Calculated properties

A (100)-oriented surface of Pd2InSb [Pmn21] (film thickness 5.9 Å) was studied in PBEsol, where its density of electronic states g(E) within roughly 0.2 eV on either side of the Fermi level equals 0.557 states/eV per atom. Within PET-OMAD-S (machine-learned potential), the (001) surface of delta′-Ti2N [I41/amd] (8.9 Å film) is found to have a specific surface energy of 1.9 J m-2. Within HSE06@PBE, a (11-20)-oriented surface of ordered GaP0.5As0.5 [P3m1] (film thickness 3.9 Å) is found to have an ionization potential of 6.1 eV. A (11-20)-oriented surface of ordered Ta0.5Nb0.5C [P-6m2] (film thickness 3.7 Å) was studied in PBE, where its specific surface energy equals 2.1 J m-2. A neutral P vacancy defect (VP) (site 3 of 4) in In3Al3P4As2 [Cm] (periodic cell with 36 atoms) was studied in PBEsol (remark: doubtful), where its total spin magnetic moment of the cell equals 0.224 Bohr magnetons and its maximum local spin moment equals 0.025 Bohr magnetons. Ba4Mg2In2SiGe3 [Fmm2] was studied in revPBE+D3(BJ), where its density of electronic states g(E) within roughly 0.4 eV on either side of the Fermi level equals 0.466 states/eV per atom. Within PBE, Cd4Hg2Se5S [P3m1] is found to have a Cd2HgS3–Cd2HgSe3 mixing energy (P3m1 endmembers as reference) of 0.180 meV/atom. A (010)-oriented surface of AuAg [Pmmn] (film thickness 12.1 Å) was studied in PBE+D3(BJ) (remark: doubtful: it includes the strain energy of another functional's geometry), where its specific surface energy equals 1.6 J m-2. Ta2SiGe [Pmmm] was studied in WC, where its density of electronic states g(E) within roughly 0.4 eV on either side of the Fermi level equals 0.448 states/eV per atom. The (11-20) surface of CaHfO2F2 [R3m] (5.6 Å film) was studied in SevenNet-0+D3(BJ) (machine-learned potential), where its specific surface energy equals 0.9 J m-2. ordered Sn0.2Si0.3Ge0.5 [Imm2] was studied in PET-OMAD-S (machine-learned potential), where its Voigt–Reuss–Hill shear modulus equals 33.43 GPa, its Young's modulus E in the Hill approximation equals 85.26 GPa, its ν_VRH equals 0.275 and its Vickers hardness HV from an empirical formula equals 5.048 GPa. IrPd2NiSi2 [P3m1] was studied in PBEsol, where its density of electronic states g(E) within roughly 0.2 eV on either side of the Fermi level equals 0.387 states/eV per atom.